Simulation summary

[GGA-PBEsol] orthorhombic ordered Sn0.4Si0.1Ge0.5 (space group Imm2), -3% biaxial strain in (010), no Poisson relaxation: lowest Γ-point phonon frequency excluding acoustic modes (imaginary reported as negative) = 25.58 cm^-1
[vdW-DF2] Ta2CSn (space group R-3m): lowest Γ-point phonon frequency excluding acoustic modes (imaginary reported as negative) = 54.55 cm^-1